DFT results

Crystal; System; Functional; Remark; E_el(S = 0) − E_el(S = 1) [eV]
gaseous NbH3; name: niobium trihydride; B2GP-PLYP-D3(BJ)//ωB97X-D3(BJ); "the singlet is spin-contaminated, so the true gap is probably about twice this; a structure keeps a stray imaginary mode"; 0.27
gaseous BiCl2⁻; triplet, anion of: bismuth dichloride; B2GP-PLYP-D3(BJ)//ωB97X-D3(BJ); -; 0.24
gaseous IrFCl⁻; triplet, anion of: chlorofluoroiridium; B2GP-PLYP-D3(BJ)//ωB97X-D3(BJ); the singlet is spin-contaminated, so the true gap is probably about twice this; 0.42
gaseous CuF2⁺; triplet, cation of: copper difluoride; ωB97M-V//ωB97X-D3(BJ); "the singlet is spin-contaminated, so the true gap is probably about twice this; a ground state's spin is unsure"; 0.21
gaseous MoCp(NH2)2⁺; triplet, cation of: diamido(cyclopentadienyl)molybdenum; B2GP-PLYP-D3(BJ)//ωB97X-D3(BJ); a ground state's spin is unsure; 0.15
gaseous VO2⁻; triplet, anion of: vanadium dioxide; ωB97M-V//ωB97X-D3(BJ); the singlet is spin-contaminated, so the true gap is probably about twice this; 0.24
gaseous WSCl⁻; triplet, anion of: chlorosulfidotungsten; B2GP-PLYP-D3(BJ)//ωB97X-D3(BJ); "the singlet is spin-contaminated, so the true gap is probably about twice this; a ground state's spin is unsure"; 0.29
gaseous Ti(OiPr)⁻; triplet, anion of: isopropoxotitanium; r²SCAN-D4//ωB97X-D3(BJ); the singlet is spin-contaminated, so the true gap is probably about twice this; 0.38
gaseous RuMeCl2⁺; triplet, cation of: dichloro(methyl)ruthenium; B2GP-PLYP-D3(BJ)//ωB97X-D3(BJ); "the singlet is spin-contaminated, so the true gap is probably about twice this; a ground state's spin is unsure"; 0.28
gaseous Sn(vinyl)⁻; triplet, anion of: vinyltin; ωB97M-V//ωB97X-D3(BJ); the singlet is spin-contaminated, so the true gap is probably about twice this; 0.17
gaseous MoCp2Me⁺; triplet, cation of: bis(cyclopentadienyl)(methyl)molybdenum; r²SCAN-D4//ωB97X-D3(BJ); a ground state's spin is unsure; 0.20
gaseous MoOCl(NEtMe); name: chloro(ethylmethylamido)oxomolybdenum; PBE0-D3(BJ)//ωB97X-D3(BJ); "the singlet is spin-contaminated, so the true gap may differ much; a ground state's spin is unsure"; 0.15
gaseous TiCpCl2⁻; triplet, anion of: dichloro(cyclopentadienyl)titanium; ωB97M-V//ωB97X-D3(BJ); the singlet is spin-contaminated, so the true gap is probably about twice this; 0.30
gaseous WO(OMe)⁻; triplet, anion of: methoxooxotungsten; PBE0-D3(BJ)//ωB97X-D3(BJ); "the singlet is spin-contaminated, so the true gap is probably about twice this; a ground state's spin is unsure"; 0.26
gaseous WI5⁻; triplet, anion of: tungsten pentaiodide; r²SCAN-D4//ωB97X-D3(BJ); the singlet is spin-contaminated, so the true gap is probably about twice this; 0.32
gaseous Ru(O)H2; name: dihydridooxoruthenium; PBE0-D3(BJ)//ωB97X-D3(BJ); the singlet is spin-contaminated, so the true gap is probably about twice this; 0.28
gaseous Ni(NH2)⁻; triplet, anion of: amidonickel; ωB97M-V//ωB97X-D3(BJ); "the singlet is spin-contaminated, so the true gap is probably about twice this; a ground state's spin is unsure"; 0.16
gaseous WOF⁺; triplet, cation of: fluorooxotungsten; ωB97M-V//ωB97X-D3(BJ); the singlet is spin-contaminated, so the true gap is probably about twice this; 0.28
gaseous Zr(NEtMe)⁺; triplet, rearranged, cation of: (ethylmethylamido)zirconium; r²SCAN-D4//ωB97X-D3(BJ); the singlet is spin-contaminated, so the true gap is probably about twice this; 0.21
gaseous IrOBr2⁻; triplet, anion of: dibromooxoiridium; B2GP-PLYP-D3(BJ)//ωB97X-D3(BJ); the singlet is spin-contaminated, so the true gap is probably about twice this; 0.20
gaseous TaBr2⁺; triplet, cation of: tantalum dibromide; B2GP-PLYP-D3(BJ)//ωB97X-D3(BJ); the singlet is spin-contaminated, so the true gap is probably about twice this; 0.18
gaseous RhBr; name: rhodium monobromide; r²SCAN-D4//ωB97X-D3(BJ); the singlet is spin-contaminated, so the true gap is probably about twice this; 0.38
gaseous ZrCl(OEt); name: chloro(ethoxo)zirconium; ωB97M-V//ωB97X-D3(BJ); "the singlet is spin-contaminated, so the true gap may differ much; a ground state's spin is unsure"; 0.02
gaseous Nb(NEt2)2⁺; triplet, rearranged, cation of: bis(diethylamido)niobium; PBE0-D3(BJ)//ωB97X-D3(BJ); the singlet is spin-contaminated, so the true gap is probably about twice this; 0.14